DFT results

At the LAK level, orthorhombic Li₂PdO₂ [Immm, orthorhombic] (-1.5% uniaxial strain along [010]) (remark: doubtful) shows a reciprocal of the direction-averaged inverse hole effective mass of 1.588 m0.

At the PBEsol level, cubic TiSiO₄ [F4̄3m, cubic] (remark: doubtful) shows a reciprocal of the direction-averaged inverse hole effective mass of 1.633 m0.

According to revTPSS, orthorhombic In₂AlAs₃ [Imm2, orthorhombic] has a reciprocal of the direction-averaged inverse hole effective mass of 0.102 m0.

At the PBEsol level, matlockite-type SrFI (remark: doubtful) shows a reciprocal of the direction-averaged inverse hole effective mass of 0.837 m0.